SiC (P6_3mc), Ni in an interstitial site at the C core of the sessile vacancy-type Frank partial, 4H polytype, b = 1/4[0001], u = ⟨11-20⟩, stacking-fault plane (0001), lowest-energy core model found, linear defect density 1 per 12.3 Å by r²SCAN (remark: this method missed its lab check in Si; the clean core has a lower form, which was corrected for; the core shifts or is rebuilt, so it depends on the defects' spacing) → binding energy to the dislocation (positive = attractive) at a Fermi level 0.57 eV above the VBM 4.49 eV, binding energy to the dislocation (positive = attractive) at a Fermi level 1.74 eV above the VBM 3.91 eV
GaAs (F-43m), Al_Ga substitutional defect at a 30° Shockley partial with As core, Burgers vector 1/6⟨112⟩, line along ⟨110⟩, glide plane (111), core structure: glide set, with its core atoms paired along the line, one defect per 16.0 Å of line by r²SCAN (remark: this method missed its lab check in Si) → binding energy to the dislocation (positive = attractive) at a Fermi level 0.1 eV above the VBM 0.02 eV, binding energy to the dislocation (positive = attractive) at a Fermi level 0.65 eV above the VBM 0.03 eV
Ge (Fd-3m), Fe substituting for Ge at the Lomer dislocation, Burgers vector 1/2⟨110⟩, line along ⟨110⟩, glide plane (001), core structure: 5/7 ring, one defect per 16.1 Å of line by dielectric-dependent r²SCAN hybrid on r²SCAN geometries (remark: the same calculation in r2SCAN missed its lab check in Si; may be much too strong, as the cell's other dislocations add to the shear; an electronic state is unsure; the crystal between the cell's cores is strongly sheared) → binding energy of the defect to the dislocation, positive for attraction, Fermi level 12% of the way from VBM to CBM, charge state -2 at the core vs -1 in the bulk 0.66 eV
Si (Fd-3m), Mn_i at the 90° Shockley partial, Burgers vector 1/6⟨112⟩, line along ⟨110⟩, glide plane (111), core structure: glide set, with the single-period reconstruction, one defect per 15.4 Å of line by HSE06 on r²SCAN geometries (remark: the same calculation in r2SCAN missed its lab check; the clean core has a lower form, which was corrected for) → segregation energy to the dislocation for charge state +1, sign chosen so that positive means attraction 0.50 eV, segregation energy to the dislocation for charge state 0, sign chosen so that positive means attraction 0.46 eV